Simulation summary

| Compound | Symmetry | System | Theory | Result |
|---|---|---|---|---|
| AgCu₂Ga₅ | #8 | in the AgCu₂Al₅ lattice | DFT (r2SCAN) | average nearest-neighbor distance ⟨dNN⟩ 2.608 Å; average Ga-site bond length (first coordination sphere) 2.806 Å |
| YScGe2O7 | C2 | - | hybrid DFT (HSE06) | calculated lowest direct band-gap energy E_dir 5.924 eV; hole effective mass (harmonic mean over directions) 1.755 m_0 |